| compound | space group | theory | formation energy [eV per atom] |
|---|---|---|---|
| tetragonal KNa2TaO4 | I-42m | DFT (r2SCAN) | -2.46 |
| tetragonal Mn2IrSi | I-4m2 | DFT (r2SCAN) | -0.47 |
| orthorhombic Bi2TaO5F | Pca21 | DFT (r2SCAN) | -2.27 |
| orthorhombic Ca5Sn2As6 | Pbam | r²SCAN+rVV10 | -1.04 |
| ScTiGa6 | P4/mmm | DFT (r2SCAN) | -0.42 |
| tetragonal Mg4Pd5Ag | P4/mmm | DFT (r2SCAN) | -0.61 |
| YSc5Au6 | Immm | DFT (r2SCAN) | -0.86 |
| rhombohedral TlAg(CO3)2 | R-3 | DFT (r2SCAN) | -1.09 |
| rhombohedral Na4MgF6 | R-3c | DFT (r2SCAN) | -3.15 |
| tetragonal YTaCo | P4/nmm | DFT (r2SCAN) | -0.09 |
| monoclinic C15H16N2OS | P21 | r²SCAN+rVV10 | -0.05 |
| tetragonal Hf2Ni2Ag | P4/mbm | DFT (r2SCAN) | -0.37 |
| Ag2Zn4Al3 | C2/m | DFT (r2SCAN) | 0.03 |
| PtSBr2 | P-1 | r²SCAN+rVV10 | -0.28 |
| NbOF3 | P42/mnm | r²SCAN+rVV10 | -3.23 |
| LaPd4As2 | P42/mnm | DFT (r2SCAN) | -0.83 |
| rhombohedral CaAg9Bi2 | R-3m | DFT (r2SCAN) | -0.05 |
| BaPdAu2In4 | R-3m | DFT (r2SCAN) | -0.49 |
| orthorhombic Co2NiIr3 | Cmmm | DFT (r2SCAN) | 0.06 |
| rhombohedral Ca2Rh3As | R-3m | DFT (r2SCAN) | -0.73 |
| orthorhombic CdAl4S7 | Pmn21 | r²SCAN+rVV10 | -1.11 |
| orthorhombic Y3Pd2Sn3 | Cmcm | DFT (r2SCAN) | -0.95 |
| tetragonal Nb2Pd9Au | P4/mmm | DFT (r2SCAN) | -0.36 |
| tetragonal CaMn2Si2C | P4/mmm | DFT (r2SCAN) | -0.27 |
| tetragonal Ag4Al | I4/m | DFT (r2SCAN) | -0.03 |
| orthorhombic Sc3Fe2RhGe3 | Amm2 | DFT (r2SCAN) | -0.71 |
| Mg2Ir2Ge3 | C2/m | DFT (r2SCAN) | -0.40 |
| tetragonal MoCo4Ni15 | P4/mmm | DFT (r2SCAN) | 0.02 |
| orthorhombic CaPb4S5 | Immm | r²SCAN+rVV10 | -1.02 |
| Y4Sb2TeSe | P2/m | r²SCAN+rVV10 | -1.61 |
| monoclinic AgMnF4·4H2O | P21/m | r²SCAN+U+rVV10 | -1.47 |
| Gd2Pd6Si | R-3m | DFT (r2SCAN) | -0.89 |